Calculated properties

crystal  symmetry  theory  energy above hull [meV/atom]  density [g/cm³]  formation energy with spin-orbit coupling [eV/atom]
PbAtBr2  C2/m  r²SCAN+rVV10  62  5.86  -0.655